Calculations on a C atom (in a molecule with no bond to the surface; bonded to 2 H, C and Si) of intact adsorbed Si(nPr)(OMe)3 on β-Si<sub>3</sub>N<sub>4</sub>(0001) slab terminated by 6.0 NH<sub>2</sub> and 6.0 NH per square nanometer of surface (adsorbed at an areal density of 0.67/nm²) with PBEsol ΔSCF on r2SCAN+rVV10 geometries (remark: its lab check passed, but had no case like this) yield a core-level C 1s binding energy (from the vacuum level of the adsorbate-free surface, calibrated to one measured line) of 289.05 eV.
With DFT-PBEsol, we obtain for Ta at the Σ27 (115)[1-10] symmetric tilt grain boundary in fcc Cu (1.0 solute atoms per nm²) (remark: the same calculation in r2SCAN missed its lab check; may depend on the cell's size) a segregation energy from its most stable site in bulk Cu (negative if bound) (most stable site) of -0.58 eV.
Calculations on As on O's site in alpha-Al2O3 (R-3c) (net spin 1 μB at charge +2 and 0 μB at charge +1) with DFT-r2SCAN (remark: one charge is never the lowest (negative U); such barriers missed their lab check, and real ones can be far lower) yield a classical capture barrier from the configuration-coordinate curves (electron capture at charge +2) of 2.09 eV, a Marcus capture barrier (electron capture at charge +2) of 2.28 eV, a classical capture barrier from the configuration-coordinate curves (hole capture at charge +1) of 0.25 eV and a Marcus capture barrier (hole capture at charge +1) of 0.16 eV.
Calculations on an In atom (with a share of the trapped electrons; neighbours O at 2.15, 2.17, 2.35 and 2.47 Å; nearest metal Zn at 2.82 Å; 6.72 Å from the defect) at interstitial H (charge -1; as a hydroxyl; nearest metals Zn at 2.5 Å, In at 2.5 Å, Zn at 2.5 Å, In at 2.9 Å and Zn at 3.1 Å) in In-Zn-O in the amorphous phase (In:Zn at. ratio 2:1) with HSE06 on r2SCAN geometries (remark: such values missed their lab check, which had only other elements; a learned potential made the glass; it may ionize in a larger cell; metals trap two of the electrons, and in HSE06 such forms are almost never as stable as charge +1) yield a quadrupole coupling C_Q of ¹¹⁵In of -329 MHz and a field-gradient asymmetry η of 0.57.
With DD-PBE0 on r2SCAN geometries, we obtain for amorphous Al<sub>2</sub>O<sub>3</sub> with one added Ag atom (total cell charge 0, mean over cells of the lowest-energy site) (remark: not checked against measurements; a learned potential made the glass; the glass settled further in some cells) a solution energy (against a free Ag atom) of 0.48 eV.
Calculations on an ordered monolayer of the alcohol C4H10O (R-OH → RO* + ½ H2, R = butyl) on unmodified molybdenum (110) with r2SCAN+rVV10 on rev-vdW-DF2 geometries (remark: not checked against measurements; a small difference, which magnifies errors) yield a reaction energy per added molecule (on going from 3.58 to 4.09 per nm², negative if favourable) of -1.7 eV and a reaction energy per added molecule (on going from 4.09 to 4.77 per nm², negative if favourable) of -1.5 eV.
Calculations on the reaction SiH2(g) + H* → SiH3* (insertion in a surface bond) at a surface Si atom on H-covered (0001) face of 4H-SiC (0.98 nm² supercell) with ωB97M-V//r2SCAN+rVV10 (remark: not checked against measurements; a structure isn't fully relaxed) yield a reaction energy (from the separated reactants to the product, at the best site found) of -2.40 eV.
With r2SCAN molecular dynamics, we obtain for the recoil ejection of HfCl from the surface of initially bare amorphous HfO2, then modified (O replaced by 2 Cl: 0.8 per nm²) (kick along the outward normal to the group HfCl as a whole with ligands that it shared with its neighbours, which has 5 Hf-O and 1 Cl-Hf bonds to the surface and whose Hf lies 1.50 Å below the highest atom, 1.19 nm² cell at 0 K, one trajectory after a recoil of 20.46 eV) (remark: a learned potential made the glass) an angle of its flight from the normal (as the HfClO2 comes clear) of 34 degrees, a kinetic energy of its lateral motion (as the HfClO2 comes clear) of 0.74 eV, a kinetic energy of its rotation and vibration (as the HfClO2 comes clear) of 1.42 eV, a kinetic energy of the slab (as the HfClO2 comes clear) of 1.99 eV and a largest displacement in the slab (as the HfClO2 comes clear) of 0.89 Å.